{"compound": "umangite (Cu3Se2)", "system": "(100) surface, 6.2 Å thick layer", "method": "vdW-DF-C09", "remark": "doubtful: it includes the strain energy of another functional's geometry", "surface energy [J/m²]": 1.40}
{"compound": "orthorhombic TaMo2", "space_group": "Fmmm, orthorhombic", "system": "(100) surface, 9.5 Å thick layer", "method": "WC", "remark": "doubtful: it includes the strain energy of another functional's geometry", "surface energy [J/m²]": 3.62}
{"compound": "orthorhombic BaFe2Se3", "space_group": "Pnma, orthorhombic", "system": "(001) surface, 4.5 Å thick layer", "method": "PBEsol", "remark": "not the ground state", "surface energy [J/m²]": 0.60}
{"compound": "monoclinic silicon carbide (SiC)", "space_group": "Cm, monoclinic", "system": "(010) surface, 5.8 Å thick layer", "experiment": "SiC (hexagonal, P63mc): mean surface energy 3 J/m²", "method": "RPBE", "remark": "doubtful: it includes the strain energy of another functional's geometry", "surface energy [J/m²]": 0.19}
{"compound": "monoclinic CoNiGeSi", "space_group": "P21/m, monoclinic", "system": "(010) surface, 8.1 Å thick layer", "method": "SevenNet-l3i5 (machine-learned potential)", "surface energy [J/m²]": 1.43}
{"compound": "full-Heusler Co2CrSi", "system": "(110) surface, 8.0 Å thick layer", "method": "PBE", "surface energy [J/m²]": 2.19}
{"compound": "rutile-type iridium oxide", "system": "(110) surface, 6.3 Å thick layer", "method": "PBE", "surface energy [J/m²]": 1.57}
{"compound": "YScInN3", "space_group": "P3m1", "system": "(11-20) surface, 6.7 Å film", "method": "revPBE", "remark": "doubtful: it includes the strain energy of another functional's geometry", "surface energy [J/m²]": 1.77}
{"compound": "orthorhombic CaCdS2O8", "space_group": "Amm2, orthorhombic", "system": "(010) surface, 10.4 Å thick layer", "method": "PBEsol", "surface energy [J/m²]": 0.23}
{"compound": "Al5P3N2", "space_group": "R3m", "system": "(11-20) surface, 7.2 Å film", "method": "PBE", "surface energy [J/m²]": 0.44}
{"compound": "chalcopyrite CuGaSe2", "space_group": "I-42d", "system": "(110) surface, 5.9 Å film", "method": "PET-MAD-S 1.6+D3(BJ) (machine-learned potential)", "surface energy [J/m²]": 0.58}
{"compound": "monoclinic ordered GeS0.5Te0.5", "space_group": "Cm, monoclinic", "system": "(010) surface, 12.1 Å thick layer", "method": "PBEsol", "remark": "doubtful: it includes the strain energy of another functional's geometry", "surface energy [J/m²]": 0.37}